Calculated properties

Interstitial Fe in 3C-SiC (F-43m) (neutral, 2 unpaired electrons, 1e20 defects/cm³) was studied in PBEsol (partly with r2SCAN force constants) + T-matrix and Boltzmann transport (remark: the same calculation in r2SCAN missed its lab check; leaves out scattering by the defect's spin or reorientation; may not be converged in the phonon mesh; from a small supercell, whose images affect the defect strongly; the force constants are rough), where its reduction of the lattice thermal conductivity at 300 K equals 60 % and its added thermal resistivity at 300 K equals 3.2 m K/kW. Within r2SCAN + T-matrix and Boltzmann transport, a C interstitial defect (C$_{i}$) in AlN (q = +2, defect density 1×10²⁰ cm⁻³, without phonon-carrier scattering, orientational average) (remark: this method missed its lab check on dopants that give free carriers; the defect's scattering is probably a little low) is found to have a reduction of the lattice thermal conductivity at 300 K of 67 % and an added thermal resistivity at 300 K of 6.0 m K/kW. Within PBEsol (partly with r2SCAN force constants) + T-matrix and Boltzmann transport, H on C's site in C (Fd-3m) (neutral, 1 unpaired electron, H relaxed off the site, 1e20 defects/cm³) (remark: the same calculation in r2SCAN missed its lab check; leaves out scattering by the defect's spin or reorientation; from a small supercell, whose images affect the defect strongly) is found to have a reduction of the lattice thermal conductivity at 300 K of 78 % and an added thermal resistivity at 300 K of 1.5 m K/kW. Re on the Al site (ReAl) in α-Al$_2$O$_3$ (No. 167) (orientation-averaged, defect charge +1, spin moment 3 μ$_B$, concentration 1·10²⁰ cm⁻³, neglecting scattering by free electrons and holes) was studied in r2SCAN + T-matrix and Boltzmann transport (remark: this method missed its lab check on dopants that give free carriers; the defect's scattering is probably a little low; leaves out scattering by the defect's spin or reorientation; may not be converged in the phonon mesh), where its reduction of the lattice thermal conductivity at 300 K equals 35 % and its added thermal resistivity at 300 K equals 13 m K/kW. Pb on the Ga site (PbGa) in GaAs (q = +1, defect density 1×10²⁰ cm⁻³, without phonon-carrier scattering) was studied in HSE06 (partly with r2SCAN force constants) + T-matrix and Boltzmann transport (remark: the same calculation in r2SCAN missed its lab check on dopants that give free carriers; the defect's scattering is probably a little low; from a small supercell, whose images affect the defect strongly), where its reduction of the lattice thermal conductivity at 300 K equals 45 % and its added thermal resistivity at 300 K equals 18 m K/kW. Cr on the Ga site (CrGa) in GaN (orientation-averaged, defect charge +1, spin moment 2 μ$_B$, concentration 1·10²⁰ cm⁻³, neglecting scattering by free electrons and holes) was studied in r2SCAN + T-matrix and Boltzmann transport (remark: this method missed its lab check on dopants that give free carriers; the defect's scattering is probably a little low; leaves out scattering by the defect's spin or reorientation; the change in the bonds probably reaches beyond the atoms calculated), where its reduction of the lattice thermal conductivity at 300 K equals 21 % and its added thermal resistivity at 300 K equals 1.1 m K/kW. La on the In site (LaIn) in rhombohedral ZnInGaO$_4$ (No. 160) (ordered structural model, uncharged defects at 1 × 10²⁶ m⁻³, orientation-averaged) was studied in PBEsol (partly with r2SCAN force constants) + T-matrix and Boltzmann transport (remark: the same calculation in r2SCAN missed its lab check; the real, disordered material conducts heat much less well; probably a little high, from the phonon mesh), where its reduction of the lattice thermal conductivity at 300 K equals 12 % and its added thermal resistivity at 300 K equals 5.9 m K/kW. Within HSE06 (partly with r2SCAN force constants) + T-matrix and Boltzmann transport, Sn on the P site (SnP) in InP (q = -1, defect density 1×10²⁰ cm⁻³, without phonon-carrier scattering) (remark: the same calculation in r2SCAN missed its lab check on dopants that give free carriers; the defect's scattering is probably a little low) is found to have a reduction of the lattice thermal conductivity at 300 K of 60 % and an added thermal resistivity at 300 K of 21 m K/kW.